gas-phase reaction AlCl2(OtBu) → AlCl2 + OtBu by r2SCAN-D4//PBE0-D3(BJ) (remark: not checked against measurements) → bond dissociation enthalpy at 298 K 451.1 kJ/mol
the gas-phase reaction NbCl4(SMe) → NbCl4 + SMe by ωB97M(2)//PBE0-D3(BJ) (remark: not checked against measurements) → bond dissociation enthalpy at 298 K 208.4 kJ/mol
gas-phase reaction Ta(iBu)Cl4 → TaCl4 + iBu by ωB97M-V//PBE0-D3(BJ) → bond dissociation enthalpy at 298 K 210.5 kJ/mol, reaction Gibbs free energy at 298 K and 1 bar 152 kJ/mol, reaction Gibbs free energy at 500 K and 1 bar 111 kJ/mol, reaction Gibbs free energy at 700 K and 1 bar 71 kJ/mol
gas-phase reaction SeMeBr → SeMe + Br by ωB97M-V//PBE0-D3(BJ) → bond dissociation enthalpy at 298 K 203.1 kJ/mol, reaction Gibbs free energy at 298 K and 1 bar 169 kJ/mol, reaction Gibbs free energy at 500 K and 1 bar 145 kJ/mol, reaction Gibbs free energy at 700 K and 1 bar 122 kJ/mol
gas-phase reaction BCl2(NEtMe) → BCl2 + NEtMe by ωB97M-V//PBE0-D3(BJ) (remark: not checked against measurements) → bond dissociation enthalpy at 298 K 527.0 kJ/mol, reaction Gibbs free energy at 298 K and 1 bar 469 kJ/mol, reaction Gibbs free energy at 500 K and 1 bar 430 kJ/mol, reaction Gibbs free energy at 700 K and 1 bar 391 kJ/mol
the gas-phase reaction GaMe3(CO) → GaMe3 + CO by ωB97M-V//PBE0-D3(BJ) (remark: this method missed its lab check) → bond dissociation enthalpy at 298 K 14.3 kJ/mol, reaction Gibbs free energy at 298 K and 1 bar -25 kJ/mol, reaction Gibbs free energy at 500 K and 1 bar -52 kJ/mol, reaction Gibbs free energy at 700 K and 1 bar -78 kJ/mol
the gas-phase reaction SiMe2(OMe)2 → SiMe2(OMe) + OMe by CCSD(T)//PBE0-D3(BJ) (remark: not checked against measurements) → bond dissociation enthalpy at 298 K 510.4 kJ/mol
gas-phase reaction GaMe(NMe2)2 → Ga(NMe2)2 + Me by CCSD(T)//PBE0-D3(BJ) (remark: not checked against measurements) → bond dissociation enthalpy at 298 K 325.8 kJ/mol
gas-phase reaction TiCp(OH)3 → TiCp(OH)2 + OH by PBE0-D3(BJ) (remark: not checked against measurements) → bond dissociation enthalpy at 298 K 376.0 kJ/mol, ΔS of reaction at T = 298 K and p = 1 bar 156 J/(mol K)
gas-phase reaction AlF2 → AlF + F by ωB97M(2)//PBE0-D3(BJ) (remark: not checked against measurements) → bond dissociation enthalpy at 298 K 429.6 kJ/mol
the gas-phase reaction B(SH)3 → B(SH)2 + SH by PBE0-D3(BJ) (remark: not checked against measurements) → bond dissociation enthalpy at 298 K 414.5 kJ/mol, ΔS of reaction at T = 298 K and p = 1 bar 162 J/(mol K)
gas-phase reaction LaCp2(hmds) → LaCp2 + hmds, hmds: bis(trimethylsilyl)amido by ωB97M(2)//PBE0-D3(BJ) (remark: not checked against measurements) → bond dissociation enthalpy at 298 K 473.6 kJ/mol
gas-phase reaction PH2Me → PH2 + Me by CCSD(T)//PBE0-D3(BJ) → bond dissociation enthalpy at 298 K 294.0 kJ/mol
gas-phase reaction Cd(OH) → Cd + OH by ωB97M-V//PBE0-D3(BJ) (remark: not checked against measurements) → bond dissociation enthalpy at 298 K 142.9 kJ/mol, reaction Gibbs free energy at 298 K and 1 bar 116 kJ/mol, reaction Gibbs free energy at 500 K and 1 bar 97 kJ/mol, reaction Gibbs free energy at 700 K and 1 bar 79 kJ/mol
the gas-phase reaction SnH2Et2 → SnH2Et + Et by PBE0-D3(BJ) → bond dissociation enthalpy at 298 K 259.1 kJ/mol, ΔS of reaction at T = 298 K and p = 1 bar 193 J/(mol K)
the gas-phase reaction Ru(PhEt)(dmbd) → Ru(dmbd) + PhEt, PhEt: ethylbenzene, dmbd: 2,3-dimethylbutadiene by r2SCAN-D4//PBE0-D3(BJ) (remark: not checked against measurements) → bond dissociation enthalpy at 298 K 310.1 kJ/mol
the gas-phase reaction Ag(thd) → Ag + thd, thd: 2,2,6,6-tetramethyl-3,5-heptanedionato by CCSD(T)//PBE0-D3(BJ) (remark: not checked against measurements) → bond dissociation enthalpy at 298 K 242.2 kJ/mol
gas-phase reaction Ge(guan)2 → Ge(guan) + guan, guan: N,N'-diisopropyl-2-dimethylamidoguanidinato by PBE0-D3(BJ) (remark: not checked against measurements) → bond dissociation enthalpy at 298 K 275.9 kJ/mol, ΔS of reaction at T = 298 K and p = 1 bar 230 J/(mol K)
the gas-phase reaction Zr(OMe)3(SMe) → Zr(OMe)3 + SMe by ωB97M-V//PBE0-D3(BJ) (remark: not checked against measurements) → bond dissociation enthalpy at 298 K 350.2 kJ/mol, reaction Gibbs free energy at 298 K and 1 bar 300 kJ/mol, reaction Gibbs free energy at 500 K and 1 bar 262 kJ/mol, reaction Gibbs free energy at 700 K and 1 bar 223 kJ/mol
gas-phase reaction Rh(C5Me5)(cod) → Rh(cod) + C5Me5, cod: 1,5-cyclooctadiene by r2SCAN-D4//PBE0-D3(BJ) (remark: not checked against measurements) → bond dissociation enthalpy at 298 K 371.4 kJ/mol
gas-phase reaction SiMe2Cl2 → SiMe2Cl + Cl by PBE0-D3(BJ) → bond dissociation enthalpy at 298 K 469.9 kJ/mol, ΔS of reaction at T = 298 K and p = 1 bar 147 J/(mol K)
gas-phase reaction SiMe(NMe2)3 → SiMe(NMe2)2 + NMe2 by CCSD(T)//PBE0-D3(BJ) (remark: not checked against measurements) → bond dissociation enthalpy at 298 K 411.8 kJ/mol
gas-phase reaction Si(OH)(OtBu)3 → Si(OH)(OtBu)2 + OtBu by ωB97M-V//PBE0-D3(BJ) (remark: not checked against measurements) → bond dissociation enthalpy at 298 K 536.2 kJ/mol, reaction Gibbs free energy at 298 K and 1 bar 471 kJ/mol, reaction Gibbs free energy at 500 K and 1 bar 425 kJ/mol, reaction Gibbs free energy at 700 K and 1 bar 379 kJ/mol
the gas-phase reaction Pd(thd)2 → Pd(thd) + thd, thd: 2,2,6,6-tetramethyl-3,5-heptanedionato by r2SCAN-D4//PBE0-D3(BJ) (remark: not checked against measurements) → bond dissociation enthalpy at 298 K 382.5 kJ/mol
gas-phase reaction SeHBr → SeH + Br by CCSD(T)//PBE0-D3(BJ) → bond dissociation enthalpy at 298 K 201.1 kJ/mol
gas-phase reaction InMe2(O2CH) → InMe2 + O2CH by PBE0-D3(BJ) (remark: not checked against measurements) → bond dissociation enthalpy at 298 K 428.2 kJ/mol, ΔS of reaction at T = 298 K and p = 1 bar 181 J/(mol K)
gas-phase reaction HfF3Cl → HfF3 + Cl by ωB97M-V//PBE0-D3(BJ) (remark: not checked against measurements) → bond dissociation enthalpy at 298 K 512.7 kJ/mol, reaction Gibbs free energy at 298 K and 1 bar 473 kJ/mol, reaction Gibbs free energy at 500 K and 1 bar 447 kJ/mol, reaction Gibbs free energy at 700 K and 1 bar 421 kJ/mol
gas-phase reaction InH2(nPr) → InH2 + nPr by ωB97M(2)//PBE0-D3(BJ) (remark: not checked against measurements) → bond dissociation enthalpy at 298 K 256.8 kJ/mol
the gas-phase reaction AlH2(NEt2) → AlH(NEt2) + H by PBE0-D3(BJ) (remark: not checked against measurements) → bond dissociation enthalpy at 298 K 336.5 kJ/mol, ΔS of reaction at T = 298 K and p = 1 bar 122 J/(mol K)
gas-phase reaction GaHMe2 → GaMe2 + H by r2SCAN-D4//PBE0-D3(BJ) (remark: not checked against measurements) → bond dissociation enthalpy at 298 K 327.2 kJ/mol
gas-phase reaction InHMe2 → InMe2 + H by PBE0-D3(BJ) (remark: not checked against measurements) → bond dissociation enthalpy at 298 K 285.1 kJ/mol, ΔS of reaction at T = 298 K and p = 1 bar 117 J/(mol K)
gas-phase reaction SeMe(iBu) → SeMe + iBu by ωB97M(2)//PBE0-D3(BJ) → bond dissociation enthalpy at 298 K 266.7 kJ/mol